## Ho2AlSi2 in Immm, (121) surface, ending in Ho over Si
r2SCAN results
work function: 3.50 eV

## orthorhombic Cu2MgSiSe2S2 in #42, V_S
r2SCAN with HSE06 band edges results
emission width at 300 K (electron capture at charge +2): 0.30 eV